According to rev-vdW-DF2, the band of the bend of SiH bonded to three Si (4 modes per cell) at the reacting site after the step Si-H* + CoCp2 → Si-C5H5* + CoH(C5H5) on Si(100)-(2×1), with one H on each dimer atom (1.2 nm² cell) (remark: the product may have lower forms) has an intensity-weighted ⟨ν̃_harm⟩ of 600 cm^-1.
At the rev-vdW-DF2 level, the band of the Si-O stretch of OH bonded to Si (the lower in wavenumber of 2 such; one mode per cell) at the reacting site before the step O-SiHCl2* + H2O → O-SiHCl(OH)* + HCl (earlier: SiHCl3 binds at O-H and loses Cl as HCl) on amorphous SiO2 with 4.1 OH per nm² (1.5 nm² cell) (remark: such values missed their lab check in r2SCAN+rVV10; one small patch, and a learned potential made the glass) shows a harmonic frequency of 910 cm^-1.
According to PBEsol at r2SCAN's lattice, the Ge-C pair (Ge$_\text{C}$–C$_\text{i}$) in diamond (C) (charge -1, Cs symmetry, local vibrational mode: the highest of 5 found about its light atoms, mainly a stretch of C-C) (remark: the defect has a further local mode, which wasn't calculated) has a harmonic vibrational frequency of 1822 cm^-1.
At the PBEsol level, the band of the bend of CH bonded to two C and Ru (mixed with the C-C stretch of CH bonded to two C and Ru; the 2nd highest in wavenumber of 5 such; 2 modes per cell) at the reacting site after the step O-H* + RuCp2 → O-Ru(C5H5)* + CpH on hydroxylated α-Al$_2$O$_3$(0001) slab bearing 15.3 bridging OH per square nanometer of surface (supercell cross-section 1.4 nm²) (remark: such values missed their lab check in r2SCAN+rVV10; the product may have lower forms) shows an intensity-weighted ⟨ν̃_harm⟩ of 1017 cm^-1.